Computed values

Formula; Space group; Case; Functional; Remark; Result
In(001) on top of cubic GaN(100), coincidence cell 2; -; -; r²SCAN+rVV10; this method failed a lab check: work of separation; work of separation 2.56 J/m²
monolayer antimonene on RhTe2; -; -; r²SCAN+rVV10; -; "unrelaxed work of separation 0.414 J/m²; spacing 3.05 Å; work function of the contact 5.22 eV; change of vacuum level on adding the sheet -0.884 eV"
IrGe(001) on GaP(100); -; -; r²SCAN+rVV10 with HSE06 band edges; this method failed a lab check: a barrier's change between two metals on one substrate; "electron barrier 1.37 eV; hole barrier 0.844 eV"
GaAs(111)A deposited on GaGeTe(0001), coincidence cell 2; -; -; r²SCAN+rVV10 with HSE06 band edges; -; "valence offset (film less substrate) 0.549 eV; conduction offset (film less substrate) 1.05 eV"
Sc₆Tl₂O; No. 225; -; r2SCAN; -; "density 6.39 g/cm³; energy above competing phases 15 meV/atom; cohesive energy 4.43 eV/atom; states at Fermi level 0.62 per eV per atom"
Im-3m Mo(111) on Pnma Sb2Se3(100); -; -; r²SCAN+rVV10; -; "shortest distance across 2.45 Å; interface dipole -0.953 eV"
SnO₂(110) deposited on InGaO₃(101̄2); -; -; r²SCAN+rVV10 with HSE06 band edges; -; "valence offset (film less substrate) -0.390 eV; conduction offset (film less substrate) -0.835 eV"
Ti(0001) on top of GaSb(111)A, coincidence cell 2; -; -; r²SCAN+rVV10; -; "shortest distance across 2.61 Å; interface dipole 0.830 eV"
YPd₃(100) on top of SnO(001); -; -; r²SCAN+rVV10; -; "shortest distance across 2.53 Å; interface dipole 0.695 eV"
V₃CrB₂; No. 38; -; r2SCAN; -; bulk modulus 220 GPa
TiRu(110) on AlN(112̄0); -; -; r²SCAN+rVV10 with HSE06 band edges; this method failed a lab check: a barrier's change between two metals on one substrate; "electron barrier 2.62 eV; hole barrier 3.03 eV"
Ru(101̄1) on top of SrCu₂O₂(100); -; -; r²SCAN+rVV10; this method failed a lab check: work of separation; work of separation 1.96 J/m²
ZnTe(111)B deposited on Zn₂SiO₄(213̄1); -; -; r²SCAN+rVV10 with HSE06 band edges; -; "valence offset (film less substrate) 2.64 eV; conduction offset (film less substrate) -0.181 eV"
HoTl(100) on top of SrO(100); -; -; r²SCAN+rVV10; this method failed a lab check: work of separation; work of separation 1.86 J/m²
Li₃Ga₂BTe₂S₄; No. 122; -; r2SCAN; -; "density 3.64 g/cm³; energy above competing phases 80 meV/atom; cohesive energy 3.63 eV/atom"
ErReB4; Pbam; (041) surface; r2SCAN; -; surface energy 2.35 J/m²
L12 TaCo₃; -; -; r2SCAN; -; "shear modulus 91 GPa; Young's modulus 244 GPa"
ZnTe/In0.5Ga0.5As on InAs0.3125P0.6875(110); -; -; HSE06 + SOC; -; "hole barrier from the first layer into the second 0.00202 eV; calculated first layer's gap 2.01 eV; calculated second layer's gap 0.482 eV"
Li₂Te(111) on top of Li₂S(111); -; -; r²SCAN+rVV10; -; "work of separation 0.316 J/m²; shortest distance across 2.37 Å; interface dipole 0.365 eV"
MgF₂(101) on top of InPO₄(010); -; -; r²SCAN+rVV10; -; "work of separation 0.787 J/m²; shortest distance across 2.03 Å; interface dipole -1.09 eV"
R-3 ScCl3(0001) on Fm-3m CaTe(100); -; -; r²SCAN+rVV10 with HSE06 band edges; -; "valence offset (film less substrate) -4.23 eV; conduction offset (film less substrate) -1.10 eV"
In₀.₁₂₅Ga₀.₈₇₅As₀.₆₈₇₅P₀.₃₁₂₅/Al₀.₂₅Ga₀.₇₅As₀.₆₂₅P₀.₃₇₅ heterojunction, (001) orientation, at the in-plane lattice constant of GaAs; -; -; HSE06 + SOC; -; "electron barrier from the first layer into the second 0.267 eV; hole barrier from the first layer into the second 0.141 eV; calculated first layer's gap 1.44 eV; calculated second layer's gap 1.85 eV"
SiGe(110) on top of Zn₃P₂(100); -; -; r²SCAN+rVV10; -; "work of separation 2.06 J/m²; shortest distance across 2.28 Å; interface dipole 0.404 eV"
SrHfO₃(010) on top of CaS(100); -; -; r²SCAN+rVV10; -; "work of separation 1.82 J/m²; shortest distance across 2.44 Å; interface dipole -0.441 eV"